DFT results

| Formula | Space group | System | Theory | ΔHf [eV/atom] |
|---|---|---|---|---|
| orthorhombic YRhWO6 | Pna21 | - | DFT (r2SCAN) | -2.43 |
| monoclinic PbGd8O13 | P21/m | - | DFT (r2SCAN) | -3.44 |
| CsTi4Ta6In4 | P4/mmm | - | DFT-PBEsol | -0.02 |
| trigonal Ca2C3H3Br4 | P-3 | - | DFT (r2SCAN) | -1.21 |
| monoclinic K3NaMg6Sn2O12 | C2/m | - | r²SCAN+rVV10 | -2.44 |
| monoclinic IrSi3As3 | Cm | - | hybrid DFT (HSE06) | -0.40 |
| monoclinic Sc2Zr2GeS8 | C2/m | - | DFT (r2SCAN) | -1.69 |
| tetragonal V8Si8As7Te | P4mm | - | revTPSS | -0.53 |
| MnP-type palladium monogermanide | - | - | DFT (r2SCAN) | -0.42 |
| tetragonal Ba6In2O8(O2) | I4/m | - | DFT (r2SCAN) | -2.42 |
| rhombohedral CaSnF6 | R-3 | - | DFT (r2SCAN) | -3.33 |
| rhombohedral TiP2O7 (titanium diphosphate) | R3 | - | r²SCAN+U+rVV10 | -2.70 |
| tetragonal Ca2As | I4/mmm | no spin | DFT (r2SCAN) | -1.12 |
| orthorhombic Bi7Ni4AsO24 | Cmme | - | r²SCAN+U | -1.09 |
| trigonal AgAu2Al6 | P-3m1 | - | DFT (r2SCAN) | -0.32 |
| WB6O12 | R-3 | - | DFT (r2SCAN) | -2.42 |
| tetragonal SrTa19Ru10 | P4/mmm | - | DFT (r2SCAN) | -0.29 |
| trigonal LiRu3 | P-3m1 | - | DFT (r2SCAN) | 0.08 |
| tetragonal ScCoSi | P4/nmm | - | DFT (r2SCAN) | -0.74 |
| orthorhombic Ir4B3 | Immm | - | DFT (r2SCAN) | 0.01 |
| Mo36Se43 | P3 | - | DFT (r2SCAN) | -0.54 |
| Sr2CoRuO6 | P4/mbm | - | DFT-PBEsol | -1.88 |
| rhombohedral Y2BiSb | R-3m | - | DFT (r2SCAN) | -1.26 |
| orthorhombic Y3Pa3Hf2O16 | C222 | - | DFT (r2SCAN) | -3.94 |